DFT results

| compound | space group | system | theory | computed direct gap Eg,dir [eV] | experiment |
|---|---|---|---|---|---|
| LuOI | P4/nmm, No. 129 | - | DFT (PBE) | 3.456 | - |
| zinc-blende MgO | - | at the lattice parameters of ZnO | AM05 | 3.624 | unstrained MgO (rock-salt, Fm-3m): band gap = 7.8 eV (approximate) |
| cubic CsSnBr₃ | - | - | GW (G0W0 from LDA) | 1.050 | - |
| GaAlN2 | P3m1 | - | GW (G0W0 from PBE) | 3.899 | - |
| chalcopyrite LiGaTe₂ | - | - | PBE0@PBE | 3.215 | band gap = 2.31 eV (chalcopyrite) |
| potassium lanthanum hafnium oxide (KLaHf₂O₆) | Amm2, No. 38 | - | mBJ | 3.720 | - |
| sodium tin nitride (NaSnN) | P6₃mc, No. 186 | - | GW (G0W0 from LDA) | 1.974 | - |
| Ga2PSb | P-4m2 | - | HSEsol | 0.834 | - |
| indium oxide (In₂O₃) | P-3m1, No. 164 | - | GW (G0W0 from PBE) | 1.399 | In2O3 (bixbyite, Ia-3): band gap = 2.9 eV |
| sodium copper phosphide (Na₂CuP) | Cmcm, No. 63 | uniaxially strained by +2.4% along [100] | HSE06 hybrid DFT | 1.465 | - |
| SiZr₂GeO₈ | Pmm2, No. 25 | P = 2 GPa | DFT (PBE) | 1.608 | - |
| tin lead oxide (Sn₃PbO₄) | - | freestanding sheet | DFT (PBE) | 2.909 | - |
| sphalerite-type CdTe | - | ε_biax = -0.5% in the (110) plane | B3LYP | 1.902 | unstrained CdTe (β, F-43m): band gap = 1.44 eV (300 K) |
| cadmium mercury zinc sulfide (CdHgZn₂S₄) | P3m1, No. 156 | ε_biax = -2% in the (0001) plane | PBE+D3 | 0.645 | - |
| ordered MgS₀.₅Te₀.₅ | P4/mmm, No. 123 | - | HSE03 | 1.825 | - |
| strontium barium hafnium oxide (SrBaHf₂O₆) | P4/mmm, No. 123 | - | PBE0@PBE | 6.384 | - |